DFT results

r2SCAN+rVV10 gives trimethylaluminium adsorbed on a full inhibitor layer of bis(dimethylamino)dimethylsilane (bound by SiMe2(NMe2)2 + H* → SiC4H12N* + C2H7N; 1.8 per nm²) on amorphous Al2O3 with 7.2 OH per nm² (1.11 nm² cell) (remark: one patch of a glass that a learned potential made; the slab has a lower form) a closest Al···O contact, Al of the molecule to O of the surface of 1.87 Å, a height of the precursor Al atom above the topmost heavy atom of the undisturbed layer of -1.1 Å and a net charge of the adsorbed molecule by Bader charge analysis of 0.03 e. r2SCAN+rVV10 gives triethylaluminium adsorbed on amorphous SiO2 surface bearing 4.1 OH groups per nm² (1.45 nm² surface unit cell) (remark: one patch of a glass that a learned potential made; the slab has a lower form) a closest Al···O contact, Al of the molecule to O of the surface of 1.97 Å and a net charge of the adsorbed molecule by Bader charge analysis of 0.06 e.